We ran r2SCAN meta-GGA on NaGaGe2O6 clinopyroxene and found that its average electron effective mass is 0.35 m_0.
We ran r²SCAN+rVV10 on BaNpCl6 (R-3) and found that its average electron effective mass is 31.00 m_0.
We ran r2SCAN meta-GGA on Lu2Hf2O7 (C2/m) and found that its average electron effective mass is 0.47 m_0.
When Na4PbS4 (P-421c) is calculated with r2SCAN meta-GGA, the average electron effective mass is 0.65 m_0.
We ran r2SCAN meta-GGA on Sr2InVO6 (Fm-3m) and found that its average electron effective mass is 2.70 m_0.
When Cr2TiS4 (Cm) is calculated with r2SCAN meta-GGA, the average electron effective mass is 2.50 m_0.
We ran r²SCAN+rVV10 on AgH4Te (C2/m) and found that its average electron effective mass is 1.10 m_0.
When K4Au2BiSb (Amm2) is calculated with r²SCAN+rVV10, the average electron effective mass is 0.35 m_0.
We ran r2SCAN meta-GGA on Cs2Hf2O5 (C2/m) and found that its average electron effective mass is 0.45 m_0.
We ran r²SCAN+rVV10 on Bi4Te3Se3 (Cm) and found that its average electron effective mass is 0.16 m_0.
When PbCrSeO6 (C2) is calculated with r2SCAN meta-GGA, the average electron effective mass is 7.60 m_0.
We ran r²SCAN+rVV10 on Tl2PbCl2F2 (I4/mmm) and found that its average electron effective mass is 0.80 m_0.
We ran r²SCAN+rVV10 on Cs3Rb4KCl8 (R-3m) and found that its average electron effective mass is 0.44 m_0.
We ran r²SCAN+rVV10 on Rb2NpPu2Se6 (C2/m) and found that its average electron effective mass is 6.40 m_0.
When PtSe2 (R-3m) is calculated with r²SCAN+rVV10, the average electron effective mass is 0.31 m_0.
We ran r²SCAN+rVV10 on C24H24N2O2 (P-1) and found that its average electron effective mass is 6.40 m_0.
When CsLiTl2Br8 (R32) is calculated with r²SCAN+rVV10, the average electron effective mass is 0.61 m_0.
We ran r²SCAN+rVV10 on In2TeS5 (P1) and found that its average electron effective mass is 1.00 m_0.
We ran r²SCAN+rVV10 on C6H18B3Cl6N3Si3 (R3c) and found that its average electron effective mass is 1.80 m_0.
We ran r2SCAN meta-GGA on RuAsTe (P21) and found that its average electron effective mass is 1.50 m_0.
We ran r2SCAN meta-GGA on Na3Mn2USe6 (C2/m) and found that its average electron effective mass is 2.80 m_0.
We ran r²SCAN+rVV10 on BaGeS2 (P21/c) and found that its average electron effective mass is 1.20 m_0.
When RbAuH (Cmmm) is calculated with r²SCAN+rVV10, the average electron effective mass is 0.37 m_0.
When Rb2MgPa2Te6 (C2/m) is calculated with r²SCAN+rVV10, the average electron effective mass is 4.10 m_0.